orthorhombic B2 Co1 Fe1 [Amm2] was studied in r²SCAN, where its logarithmic volume derivative of the magnetic moment equals 2.24 and its bulk modulus of elasticity equals 283 GPa.